Calculated properties

compound & space group & case & functional & remark & result \\
\hline
fluorinated monoclinic HfO2(-111), with 18.3 F per nm² & - & ligand transfer F* + BBr3 → Br* + BFBr2, which hands Br to a top Hf atom (originally bonded to 5 F and 3 O), 1.31 nm² cell & transition-state theory on HSE06-D3(BJ)//r²SCAN+rVV10 & r2SCAN+rVV10 missed its lab check on barriers; a lower path may exist; a surface atom is also pulled from its site; the starting site has a lower form; the surface is metastable, as it has a lower form & log10 of the rate of crossing the barrier in s⁻¹ (from the gas at 1 Torr, per free site, 150 °C) -2.1; log10 of the rate of crossing the barrier in s⁻¹ (from the gas at 1 Torr, per free site, 250 °C) -1.5; log10 of the rate of crossing the barrier in s⁻¹ (from the gas at 1 Torr, per free site, 350 °C) -1.1; log10 of the rate constant of crossing the barrier in s⁻¹ (from the adsorbed state, 150 °C) 3.2; log10 of the rate constant of crossing the barrier in s⁻¹ (from the adsorbed state, 250 °C) 4.9; log10 of the rate constant of crossing the barrier in s⁻¹ (from the adsorbed state, 350 °C) 6.1 \\
shorted BaTiO3-based FeCAP (P4mm phase, (001) orientation) with Pt(001) electrodes & - & 17 cation planes thick, ending in TiO2, fcc Pt strained to fit the film, abrupt single-domain model & LDA on r²SCAN+rVV10 geometries & the same calculation in HSE06 missed its lab check; carriers spilled into the film in r2SCAN+rVV10, so barriers and fields reflect a pinned band edge, not the interface & electron barrier (interface that the polarization points away from) 0.21 eV; electron barrier (interface that the polarization points toward) -0.29 eV; hole barrier (interface that the polarization points away from) 1.55 eV; hole barrier (interface that the polarization points toward) 2.05 eV \\
amorphous SiO2 & - & one Xe atom & r²SCAN on r²SCAN+rVV10 geometries & not checked against measurements; a learned potential made the glass & barrier to permeation (highest point of the easiest path through the glass, relative to the free gas, median over 5 cells) 2.82 eV; barrier to diffusion (highest point of the easiest path through the glass, relative to the lowest site, median over 5 cells) 2.76 eV \\
B2 AlRu & - & Fuchs–Sondheimer p = 0, no grain-boundary scattering, averaged over orientations & r²SCAN + SOC + a Boltzmann size-effect model & not checked against measurements; its bulk resistivity comes from a calculation that missed its lab check & square-wire resistivity at 295 K (5 nm wide) 18.6 μΩ cm; square-wire resistivity at 295 K (10 nm wide) 12.7 μΩ cm; square-wire resistivity at 295 K (20 nm wide) 9.67 μΩ cm; square-wire resistivity at 295 K (50 nm wide) 7.96 μΩ cm \\
chain-C6 adsorbed on Si-terminated Mo3Si(110) & - & chain-C6: a chain of bare carbon atoms & rev-vdW-DF2 & - & shortest bond from adsorbate C to surface Si 1.81 Å; shortest bond from adsorbate C to surface Mo 2.01 Å; longest C-C bond length within the adsorbate 1.46 Å \\
isolated neutral Al–Cl diatomic system & - & lowest-lying state found, measured from the free-atom dissociation limit & scalar-relativistic r²SCAN & not checked against measurements & interaction energy (0.9 Å apart) 91.24 eV; interaction energy (1 Å apart) 62.64 eV; interaction energy (1.1 Å apart) 41.89 eV; interaction energy (1.2 Å apart) 26.47 eV; interaction energy (1.3 Å apart) 15.41 eV; interaction energy (1.4 Å apart) 7.809 eV \\
gaseous TiCpCl2⁺ & - & cation of: dichloro(cyclopentadienyl)titanium & ωB97M-V//ωB97X-D3(BJ) & - & ground-state spin multiplicity 1 \\
the gas-phase reaction GeH2(NMe2)2 → GeH2(NMe2) + NMe2 & - & - & a collision-limit estimate on CCSD(T)//PBE0-D3(BJ) & not checked against measurements & log10 of an upper bound on the high-pressure rate constant in s⁻¹ (200 °C) -13.2; log10 of an upper bound on the high-pressure rate constant in s⁻¹ (300 °C) -7.4; log10 of an upper bound on the high-pressure rate constant in s⁻¹ (400 °C) -3.3 \\
ZrO2:Sc (Pca2₁, 6.25% cation-site substitution, 1.56% of O sites vacant for charge balance) & - & film orientation (111), +2% biaxial strain, Zr30Sc2O63 simulation cell, one quasi-random structure & HSE06 on r²SCAN+rVV10 geometries & not checked against measurements & theoretical band gap (counting any defect levels) 5.00 eV \\
P21/c Hf0.5Zr0.5O2 with 6.25% of the cations replaced by Sc, charge-balanced by O vacancies at 1.56% site concentration & - & film constrained in plane to the (111) net of the polar phase, biaxially strained by 0%, own lowest-energy orientation, alloy modeled by one Hf15Zr15Sc2O63 SQS & r2SCAN meta-GGA & not checked against measurements; the monoclinic phase is strongly distorted & shortest edge of the pseudocubic cell 5.081 Å; middle edge of the pseudocubic cell 5.190 Å; longest edge of the pseudocubic cell 5.402 Å \\
zinc-blende SiGe & - & Si-site Cu (Cu(Si)), an ordered alloy, charge -2, spin 1/2, about Cs symmetry, nucleus: Si with 4 Ge at 2.40 to 2.41 Å, 6.12 Å from the atom with the most spin, mean of 2 alike & HSE06 hybrid DFT & the isotropic part lacks core polarization & principal ²⁹Si hyperfine value (smallest in size) -5.94 MHz; principal ²⁹Si hyperfine value (middle in size) -6.20 MHz; principal ²⁹Si hyperfine value (largest in size) -11.1 MHz \\
step in which adsorbed Ta(CH3)3Cl2 and adsorbed AlH3 react to give adsorbed Ta(CH3)3Cl and adsorbed AlH3Cl on Al-terminated Al3Ta(110) & - & - & RPBE//rev-vdW-DF2 & this method puts whole depositions too far uphill; an adsorbed state has a lower form, perhaps behind a barrier & reaction energy (each species adsorbed separately) -0.94 eV \\
a 2-atom Ru cluster on Si(111), with one CH3 on each top Si atom & - & lowest form found, unreacted with the surface & HSE06+D3(BJ)//r²SCAN+rVV10 & the same calculation in r2SCAN+rVV10 missed its lab check; may include a change of the surface itself; a much lower form may have been missed; rests on an intact structure that is metastable against reacting with the surface & binding energy per atom against free atoms (positive if bound) 1.33 eV \\
a shorted capacitor of wurtzite Al0.67Sc0.33N (0001) between Rh(110) electrodes & - & 8 cation planes thick, ordered alloy with zigzag chains of the rarer cation, fcc Rh strained to fit the film, abrupt single-domain model & TASK on r²SCAN+rVV10 geometries & not checked against measurements; the electrode is strained by up to 5.0% & out-of-plane electric field in the film (negative if it opposes the polarization) -5.9 MV/cm \\
a Ga vacancy near the interface of Al2O3 on GaN(0001) & - & 6.1 Å into the GaN from interface 1, the Ga face, (0001), of GaN against Al2O3, at a site bonded to 4 N & TASK & one site in one model; shallow levels aren't counted; the defect moves or rebonds away from this site & stable charge with the Fermi level at the VBM of GaN 3 e; stable charge with the Fermi level at the CBM of GaN -3 e \\
a-GaZnO (Ga:Zn = 1:1) & - & metal atom (of those within 4 Å) whose 1s level changes most at interstitial H (charge +1) & r2SCAN meta-GGA & such values missed their lab check; a learned potential made the glass; some sites include a lasting rearrangement of the glass & size of the quadrupole coupling C_Q of ⁷¹Ga (mean over 5 sites where that is Ga) 15.7 MHz; size of the quadrupole coupling C_Q of ⁷¹Ga (lowest of 5 sites where that is Ga) 4.7 MHz; size of the quadrupole coupling C_Q of ⁷¹Ga (highest of 5 sites where that is Ga) 24.7 MHz; scatter (1σ) of the size of the quadrupole coupling C_Q of ⁷¹Ga (over 5 sites where that is Ga) 7.7 MHz \\
scission of chemisorbed SiClI into adsorbed SiI and adsorbed Cl on CsCl-type RuSi(110) with Ru/Si termination & - & - & r²SCAN+rVV10//rev-vdW-DF2 & not checked against measurements & reaction energy (each species adsorbed separately) 0.39 eV \\
a-InGaZnO4 cooled at a rate of 3 × 10¹² K/s & - & In atom (bonded to 6 O; 3.96 Å from the defect) at interstitial H (charge -1; as H on metal; nearest metals Ga at 1.6 Å, Zn at 1.8 Å, Zn at 2.5 Å, Ga at 2.6 Å and Zn at 2.7 Å) & LAK on r²SCAN geometries & such values missed their lab check, which had only other elements; a learned potential made the glass; usually not the lowest form at this charge & quadrupole coupling C_Q of ¹¹⁵In -440 MHz \\
Ni2Si & Pnma & Ni vacancy & PBEsol + transition-state theory with r²SCAN vibrations & the same calculation in r2SCAN missed its lab check on diffusion in compounds & log10 of the defect's own diffusion coefficient in cm²/s at 300 °C (along a) -14.2 \\
the gas-phase dissociative electron attachment e⁻ + SiMe3(CF3) → SiMe2(CF3) + CH3⁻ & - & - & PBE0-D3(BJ)//ωB97X-D3(BJ) & not checked against measurements & thermochemical threshold energy at 0 K 3.93 eV \\
dissociative (e,2e) reaction of gas-phase CdH2 leading to neutral CdH and the H⁺ ion & - & - & ωB97M-V//ωB97X-D3(BJ) & not checked against measurements & thermochemical threshold energy at 0 K 16.57 eV \\
CrB-type VB & Cmcm & axes c < a < b & r²SCAN + Boltzmann transport with electron-phonon scattering & this method missed its lab check & phonon-limited resistivity at 295 K (along a) 13.2 μΩ cm; phonon-limited resistivity at 295 K (along b) 8.67 μΩ cm; phonon-limited resistivity at 295 K (along c) 8.83 μΩ cm; phonon-limited resistivity at 295 K (from the conductivity's mean over directions) 9.85 μΩ cm; electron mean free path at 295 K, as ρλ over the phonon-limited resistivity 13.6 nm \\
the gas-phase reaction Sn(NMe2)3(OH) → Sn(NMe2)3 + OH & - & - & a collision-limit estimate on ωB97M-V//PBE0-D3(BJ) & not checked against measurements & log10 of an upper bound on the high-pressure rate constant in s⁻¹ (200 °C) -22.8; log10 of an upper bound on the high-pressure rate constant in s⁻¹ (300 °C) -15.8; log10 of an upper bound on the high-pressure rate constant in s⁻¹ (400 °C) -10.9 \\
GaN (P63mc) with Ge on 1.39% of the Ga sites (6.1×10²⁰ cm⁻³) & - & periodic array of neutral dopants, at the undoped r2SCAN lattice, no spin-orbit coupling & r2SCAN meta-GGA & not checked against measurements & shift on doping of the lowest level into which the valence band edge splits -0.344 eV; spectral weight of the lowest level into which the valence band edge splits 7 %; shift on doping of the second-lowest level into which the valence band edge splits -0.006 eV; spectral weight of the second-lowest level into which the valence band edge splits 92 % \\
gaseous CdCl2 & - & - & PBE0-D3(BJ) & - & dipole moment 0.00 D; HOMO energy -8.92 eV; theoretical HOMO-LUMO gap 6.73 eV; zero-point energy 5.6 kJ/mol; standard entropy at 298 K 282 J/(mol K); harmonic wavenumber of the strongest infrared band 426 cm-1 \\
4H-SiC & - & B–H complex (B(Si)–H(i)), 4H polytype, charge -1, spin 1/2, on the hexagonal site of Si, about C3v symmetry, nucleus: C with 1 H at 1.09 Å and 3 Si at 1.85 Å, 2.8 Å from the atom with the most spin & r²SCAN on HSE06 geometries & - & net spin on the atom (in its Voronoi cell) 0.028 electrons \\
gas-phase dissociation Sn(OMe)⁻ → Sn + OCH3⁻ & - & - & ωB97M-V//ωB97X-D3(BJ) & not checked against measurements; an atom's spin-orbit lowering may be too small & dissociation energy at 0 K 2.51 eV \\
reaction Al(N(CH3)2)(CH3)2* → Al(N(CH3)2)(CH3)* + CH3* on Mo(110) & - & - & harmonic transition-state theory on optB88-vdW//rev-vdW-DF2 & the same calculation in rev-vdW-DF2 missed its lab check on barriers; no saddle, as the path falls straight to the products & log10 of the backward rate constant in s⁻¹ (300 °C, per site at unit coverages) 8.5; log10 of the reaction probability per collision from the gas (300 °C) 0.0 \\
one tin atom incorporated on the cobalt sublattice of CoSi at 3.0 Å below the Co/Si-terminated (100) face & - & - & rev-vdW-DF2 & this method missed its lab check on pure metals; the clean slab may be magnetic; metastable, as a structure with a displaced host atom lies over 1 eV lower & substitution energy (Sn taken from solid α-Sn, Co returned to ferromagnetic solid Co) 3.94 eV \\
Ga(CH3)3/Cu2O(111) (clean surface) & - & non-dissociative adsorption, θ = 0.81 nm⁻² & ωB97M-V//r²SCAN+rVV10 & not checked against measurements; partly dissociated, with a bond stretched by over 18%; at best metastable, as a reacted form is lower in r2SCAN+rVV10 & adsorption energy (negative if bound) -1.88 eV \\
gas-phase ion-pair formation e⁻ + Hf(vinyl)(OMe)3 → Hf(OMe)3⁺ + C2H3⁻ + e⁻ & - & - & PBE0-D3(BJ)//ωB97X-D3(BJ) & not checked against measurements & thermochemical threshold energy at 0 K 9.06 eV \\
isolated neutral Co–Os diatomic system & - & energetically most favorable electronic state identified & scalar-relativistic r²SCAN & - & energy of the next electron configuration found above the lowest (0.35 Å apart) 0.53 eV; energy of the next electron configuration found above the lowest (0.4 Å apart) 0.01 eV; energy of the next electron configuration found above the lowest (0.45 Å apart) 0.36 eV; energy of the next electron configuration found above the lowest (0.5 Å apart) 0.78 eV; energy of the next electron configuration found above the lowest (0.7 Å apart) 0.26 eV; energy of the next electron configuration found above the lowest (0.8 Å apart) 0.70 eV \\